OH-terminated m-HfO₂(1̄11) (terminal OH: 2.3 nm⁻², bridging OH: 2.3 nm⁻²), Zr atom (in C6H18N3Zr; bonded to 3 N, and to 2 O of the surface) of the adsorbed product of the step O-H* + Zr(NMe2)4 → O-Zr(NMe2)3* + HNMe2, coverage 0.76 × 10¹⁴ cm⁻² by PBEsol ΔSCF on r2SCAN+rVV10 geometries (remark: not checked against measurements; the product may have lower forms; less sure for a transition metal in a compound) → core-level Zr 3d5/2 binding-energy shift (relative to Zr bonded to 4 N in gaseous Zr(NMe2)4) 0.52 eV
amorphous Si₃N₄ slab terminated by NH₂ (4.3 nm⁻²) and NH (4.3 nm⁻²), Zr atom (bonded to 4 N, and to N of the surface) of intact adsorbed Zr(NMe2)4, coverage 0.86 × 10¹⁴ cm⁻² by HSE06 ΔSCF on r2SCAN+rVV10 geometries (remark: not checked against measurements; one small patch, and a learned potential made the glass; the surface is metastable, as it has a lower form; partly dissociated, with a bond stretched by over 18%; a bond of the surface opens; less sure for a transition metal in a compound) → core-level Zr 3d5/2 binding-energy shift (relative to Zr bonded to 4 N in gaseous Zr(NMe2)4) -0.23 eV
amorphous InGaZnO₄ surface with OH at an areal density of 6.9 nm⁻², Zr atom (in C8H25N4Zr; bonded to 4 N, and to 2 O of the surface) of reacted Zr(NMe2)4 (turned into C8H25N4Zr (with H from the slab, on Ga and O)), coverage 0.86 × 10¹⁴ cm⁻² by r2SCAN ΔSCF on r2SCAN+rVV10 geometries (remark: not checked against measurements; one small patch, and a learned potential made the glass; the surface is metastable, as it has a lower form; other products may be lower; less sure for a transition metal in a compound) → core-level Zr 3d5/2 binding-energy shift (relative to Zr bonded to 4 N in gaseous Zr(NMe2)4) 0.36 eV, initial-state part of the Zr 3d5/2 shift (relative to Zr bonded to 4 N in gaseous Zr(NMe2)4) 1.20 eV, final-state (screening) part of the Zr 3d5/2 shift (relative to Zr bonded to 4 N in gaseous Zr(NMe2)4) -0.84 eV
AlN(0001), with NH2 on three in four of the top Al atoms and NH3 on the rest, Zr atom (bonded to 4 Cl, and to 3 N of the surface) of intact adsorbed ZrCl4, coverage 1.00 per nm² by r2SCAN ΔSCF on r2SCAN+rVV10 geometries (remark: not checked against measurements; the slab has an unscreened polarization field; less sure for a transition metal in a compound) → shift in Zr 3d5/2 core ionisation energy relative to zirconium attached to 4 Cl in ZrCl₄ gas -3.90 eV, Zr 3d5/2 CLS in the initial-state approximation, relative to Zr bonded to 4 Cl in an isolated ZrCl₄ molecule -2.54 eV, screening contribution to the Zr 3d5/2 binding energy shift with respect to Zr bound to 4 Cl atoms in gaseous ZrCl₄ -1.36 eV
fluorinated monoclinic ZrO₂(001) with 7.5 × 10¹⁴ bridging F atoms/cm², surface Zr atom (bonded to 4 O and 2 F; 1.1 Å below the surface's top heavy atom; one of 4 alike) by r2SCAN ΔSCF on r2SCAN+rVV10 geometries (remark: its lab check passed, but had no case like this; less sure for a transition metal in a compound) → ΔBE(Zr 3d5/2) vs. the substrate peak 0.18 eV, initial-state contribution to the substrate-referenced zirconium 3d5/2 binding-energy shift -0.17 eV, final-state contribution to the Zr 3d5/2 core-level shift relative to the substrate peak 0.35 eV
α-cristobalite SiO2(101) with 4.9 single silanols per nm², Zr atom (in Cl3Zr; bonded to 3 Cl, and to 2 O of the surface) of the adsorbed product of the step O-SiMe3* + ZrCl4 → O-ZrCl3* + SiMe3Cl (earlier: SiMe3(NMe2) binds at O-H and loses NMe2 as HNMe2), coverage 0.61 per nm² by HSE06 ΔSCF on r2SCAN+rVV10 geometries (remark: not checked against measurements; the product may have lower forms; less sure for a transition metal in a compound) → shift in Zr 3d5/2 core ionisation energy relative to zirconium attached to 4 Cl in ZrCl₄ gas -0.85 eV
gaseous zirconium tetraiodide (ZrI4), Zr atom (bonded to 4 I), isolated molecule by RPBE ΔSCF on r2SCAN+rVV10 geometries (remark: its lab check passed, but lacked some of these elements; less sure for a transition metal in a compound) → shift in Zr 3d5/2 core ionisation energy relative to zirconium attached to 4 Cl in ZrCl₄ gas -1.31 eV
clean (110)-oriented RuAl surface, Zr atom (bonded to 3 N and 5 C) of intact adsorbed ZrCp(NMe2)3, coverage 1.00 × 10¹⁴ cm⁻² by RPBE ΔSCF on r2SCAN+rVV10 geometries (remark: not checked against measurements; less sure for a transition metal in a compound) → core-level Zr 3d5/2 binding-energy shift (relative to Zr bonded to 3 N and 5 C in gaseous ZrCp(NMe2)3, after adding the adsorbate-free surface's work function) -0.44 eV
Si(100)-(2×1), with one OH and one H on each dimer, and every OH on the same side of the row, Zr atom (bonded to 4 N, and to O of the surface) of intact adsorbed Zr(NMe2)4, coverage 0.85 per nm² by HSE06 ΔSCF on r2SCAN+rVV10 geometries (remark: not checked against measurements; at best metastable, as a reacted form is lower; less sure for a transition metal in a compound) → core-level Zr 3d5/2 binding-energy shift (relative to Zr bonded to 4 N in gaseous Zr(NMe2)4) -0.51 eV
Ru(0001), with a full layer of H in fcc hollows, Zr atom (bonded to 4 N, and to 3 Ru of the surface) of intact adsorbed Zr(NMe2)4, coverage 0.99 per nm² by r2SCAN ΔSCF on r2SCAN+rVV10 geometries (remark: not checked against measurements; partly dissociated, with a bond stretched by over 18%; a bond of the surface opens; less sure for a transition metal in a compound) → core-level Zr 3d5/2 binding-energy shift (relative to Zr bonded to 4 N in gaseous Zr(NMe2)4, after adding the adsorbate-free surface's work function) 0.10 eV, initial-state part of the Zr 3d5/2 shift (relative to Zr bonded to 4 N in gaseous Zr(NMe2)4, after adding the adsorbate-free surface's work function) 2.22 eV, final-state (screening) part of the Zr 3d5/2 shift (relative to Zr bonded to 4 N in gaseous Zr(NMe2)4, after adding the adsorbate-free surface's work function) -2.12 eV
Si0.5Ge0.5(100)-(2×1), with one H on each dimer atom, Zr atom (in C6H18N3Zr; bonded to 3 N, and to Si of the surface) of the adsorbed product of the step Si-H* + Zr(NMe2)4 → Si-Zr(NMe2)3* + HNMe2, coverage 0.82 per nm² by PBEsol ΔSCF on r2SCAN+rVV10 geometries (remark: not checked against measurements; one random arrangement of the alloy; the product may have lower forms; less sure for a transition metal in a compound) → core-level Zr 3d5/2 binding-energy shift (relative to Zr bonded to 4 N in gaseous Zr(NMe2)4) -0.15 eV
adsorbate-free Ir (111) facet, Zr atom (bonded to 4 N, and to 2 Ir of the surface) of intact adsorbed Zr(NMe2)4, coverage 0.98 × 10¹⁴ cm⁻² by r2SCAN ΔSCF on r2SCAN+rVV10 geometries (remark: not checked against measurements; less sure for a transition metal in a compound) → core-level Zr 3d5/2 binding-energy shift (relative to Zr bonded to 4 N in gaseous Zr(NMe2)4, after adding the adsorbate-free surface's work function) 0.40 eV, initial-state part of the Zr 3d5/2 shift (relative to Zr bonded to 4 N in gaseous Zr(NMe2)4, after adding the adsorbate-free surface's work function) 2.50 eV, final-state (screening) part of the Zr 3d5/2 shift (relative to Zr bonded to 4 N in gaseous Zr(NMe2)4, after adding the adsorbate-free surface's work function) -2.10 eV
uncovered (111) face of CoSi₂ with a terminal silicon–cobalt–silicon trilayer, Zr atom (bonded to 3 N and 5 C) of intact adsorbed ZrCp(NMe2)3, coverage 0.91 × 10¹⁴ cm⁻² by RPBE ΔSCF on r2SCAN+rVV10 geometries (remark: not checked against measurements; less sure for a transition metal in a compound) → core-level Zr 3d5/2 binding-energy shift (relative to Zr bonded to 3 N and 5 C in gaseous ZrCp(NMe2)3, after adding the adsorbate-free surface's work function) 0.72 eV
(0001)-oriented 4H-SiC with a single OH attached to every outermost silicon atom, Zr atom (in C8H26N4Zr; bonded to 4 N, and to 3 O of the surface) of reacted Zr(NMe2)4 (turned into C8H26N4Zr (with H2 from the slab, on O)), coverage 1.02 × 10¹⁴ cm⁻² by PBEsol ΔSCF on r2SCAN+rVV10 geometries (remark: not checked against measurements; an idealized termination; other products may be lower; less sure for a transition metal in a compound) → core-level Zr 3d5/2 binding-energy shift (relative to Zr bonded to 4 N in gaseous Zr(NMe2)4) 0.81 eV
bare NiSi(010), in the setting Pnma, whose b is the shortest axis, Zr atom (bonded to 4 Cl, and to 2 Si and 3 Ni of the surface) of intact adsorbed ZrCl4, coverage 0.89 per nm² by RPBE ΔSCF on r2SCAN+rVV10 geometries (remark: not checked against measurements; the thin slab distorts; the surface is metastable, as it has a lower form; a bond of the surface opens; less sure for a transition metal in a compound) → Zr 3d5/2 binding energy shift relative to Zr bonded to 4 Cl in gas-phase ZrCl₄, with the work function of the adsorbate-free surface added -3.87 eV
amorphous Al2O3 with 7.2 OH per nm², Zr atom (bonded to 4 Cl, and to 3 O of the surface) of intact adsorbed ZrCl4, coverage 0.90 per nm² by HSE06 ΔSCF on r2SCAN+rVV10 geometries (remark: not checked against measurements; one small patch, and a learned potential made the glass; the surface is metastable, as it has a lower form; a bond of the surface opens; less sure for a transition metal in a compound) → shift in Zr 3d5/2 core ionisation energy relative to zirconium attached to 4 Cl in ZrCl₄ gas -1.86 eV
bare Cu(111), Zr atom (bonded to 4 I, and to 3 Cu of the surface) of intact adsorbed ZrI4, coverage 1.14 per nm² by RPBE ΔSCF on r2SCAN+rVV10 geometries (remark: not checked against measurements; less sure for a transition metal in a compound) → Zr 3d5/2 binding energy shift relative to Zr bonded to 4 I in gas-phase ZrI₄, with the work function of the adsorbate-free surface added -3.00 eV
hydroxylated (0001) slab of hexagonal La₂O₃ (OH coverage: 10.0 nm⁻²), Zr atom (in C9H17N2Zr; bonded to 2 N and 5 C, and to 2 O of the surface) of the adsorbed product of the step O-H* + ZrCp(NMe2)3 → O-Zr(C5H5)(NMe2)2* + HNMe2, coverage 0.83 × 10¹⁴ cm⁻² by r2SCAN ΔSCF on r2SCAN+rVV10 geometries (remark: not checked against measurements; one of several forms of this termination; the surface is metastable, as it has a lower form; the product may have lower forms; a little less sure, as it converged slowly; less sure for a transition metal in a compound) → core-level Zr 3d5/2 binding-energy shift (relative to Zr bonded to 3 N and 5 C in gaseous ZrCp(NMe2)3) -0.97 eV, final-state (screening) part of the Zr 3d5/2 shift (relative to Zr bonded to 3 N and 5 C in gaseous ZrCp(NMe2)3) -0.73 eV